DFT results

| Crystal | Case | Functional | Remark | Result |
|---|---|---|---|---|
| tetragonal (P42/nmc) HfO2:Al with Al at a cation-site fraction of 12.5% and compensating V_O at an O-site fraction of 3.12% | on a (001) polar-phase template at -2% epitaxial strain, in its own energetically favored orientation, one Hf28Al4O62 quasirandom configuration | PBEsol | not checked against measurements; the tetragonal cell is distorted, and is tetragonal only on average | shortest edge length of the pseudo-cubic unit cell 4.877 Å; intermediate pseudo-cubic cell parameter 5.139 Å; long-axis lattice parameter of the pseudocubic cell 5.208 Å |
| amorphous InGaZnO4 (cooled at 270 K/ps) | Zn atom (bonded to 4 O; to 5 O without the defect; 2.47 Å from the defect) at an O vacancy (charge +2; the missing O was bonded to 2 In, 1 Ga and 1 Zn; nearest metals In at 2.3 Å, Zn at 2.5 Å, In at 3.0 Å, Ga at 3.3 Å and Ga at 3.4 Å) | r2SCAN | not checked against measurements; a learned potential made the glass; includes a lasting rearrangement of the glass; without the cell's charged background, about 0.2 eV higher per unit of positive charge; with the core hole its sign may differ | initial-state ΔBE(Zn 1s) vs. the Zn mean in the defect-free film 0.86 eV; initial-state Zn 1s core-level binding energy shift relative to the same atom in the defect-free structure 0.45 eV |